DFT results

LaTa3O9 (lanthanum tantalum oxide) (Pnma, #62), Mn dopant on a Ta site (MnTa), 4a (0, 0, 0), allowed μ_i giving the lowest defect ΔH_f
functional: r2SCAN with HSE06 band edges
remark: further charges may be stable
formation energy with Fermi level in mid gap: 0.16 eV

B8 baria, Cl dopant on an O site (ClO), growth conditions giving the lowest defect formation energy
functional: r2SCAN with HSE06 band edges
remark: further charges may be stable
formation energy with Fermi level in mid gap: -0.20 eV

C22H8F8 (P-1, #2), S dopant on a F site (SF), 2i site at (0.49, 0.99, 0.35), under the growth conditions most favorable for the defect
functional: r2SCAN+rVV10 with HSE06 band edges
remark: further charges may be stable
formation energy with Fermi level in mid gap: 0.70 eV

AlV3O9 (aluminum vanadium oxide) (C2/c, #15), Si dopant on a vanadium site (Si_V), site 4e, (x, y, z) = (0, 0.49, 0.25), μ limit with the lowest defect E_form
functional: r2SCAN with HSE06 band edges
remark: further charges may be stable
formation energy with Fermi level in mid gap: 1.77 eV

yttrium oxide fluoride (P2_1/c, #14), antisite O on the F sublattice (OF), growth conditions giving the lowest defect formation energy
functional: r2SCAN with HSE06 band edges
formation energy with Fermi level in mid gap: -0.36 eV

rock-salt magnesium monoxide, Ti dopant on a Mg site (TiMg), growth conditions giving the lowest defect formation energy
functional: r2SCAN with HSE06 band edges
formation energy with Fermi level in mid gap: -0.37 eV

Zn2AlO2N (Cmc2_1, #36), In dopant on a Zn site (InZn), at the chemical potentials of the host's decomposition phases
functional: r2SCAN with HSE06 band edges
remark: further charges may be stable
formation energy with Fermi level in mid gap: 0.16 eV

HfSnO4 (hafnium tin oxide) (Cmmm, #65), antisite Hf on the Sn sublattice (HfSn), growth conditions giving the lowest defect formation energy
functional: r2SCAN with HSE06 band edges
formation energy with Fermi level in mid gap: 0.25 eV

Hf3SiO8 (I-42m), F on O's site, site 8i at 0.19 0.19 0.16, in the growth that favours it most
functional: r2SCAN with HSE06 band edges
remark: further charges may be stable
formation energy with Fermi level in mid gap: -0.42 eV

strontium gallate (P2_1/c, #14), Cl dopant on an O site (ClO), site 4e, (x, y, z) = (0.15, 0.24, 0.08), μ limit with the lowest defect E_form
functional: r2SCAN with HSE06 band edges
formation energy with Fermi level in mid gap: 0.69 eV

Zn3Mo2O9 (zinc molybdenum oxide) (P2_1/m, #11), Nb dopant on a Mo site (NbMo), site 2e, (x, y, z) = (0.83, 0.25, 0.28), μ limit with the lowest defect E_form
functional: r2SCAN with HSE06 band edges
remark: further charges may be stable
formation energy with Fermi level in mid gap: 1.12 eV

calcite-type scandium orthoborate (R-3c, #167), Sc interstitial (Sc_i), growth conditions giving the lowest defect formation energy
functional: r2SCAN with HSE06 band edges
formation energy with Fermi level in mid gap: 1.75 eV

Hf7ZrO16 (hafnium zirconium oxide) (P1, #1), Nb dopant on a Zr site (NbZr), growth conditions giving the lowest defect formation energy
functional: r2SCAN with HSE06 band edges
formation energy with Fermi level in mid gap: -0.44 eV

BaBiSbO6 (P-31c), Bi on Sb's site, in equilibrium with the phases into which the crystal would decompose
functional: r2SCAN with HSE06 band edges
formation energy with Fermi level in mid gap: 0.02 eV

rhombohedral lanthanum aluminium oxide, Zr dopant on a La site (ZrLa), growth conditions giving the lowest defect formation energy
functional: r2SCAN with HSE06 band edges
formation energy with Fermi level in mid gap: 0.56 eV

Cd3ZnSe4 (cadmium zinc selenide) (P-43m, #215), Cd interstitial (Cd_i), growth conditions giving the lowest defect formation energy
functional: r2SCAN+rVV10 with HSE06 band edges
remark: further charges may be stable
formation energy with Fermi level in mid gap: 0.57 eV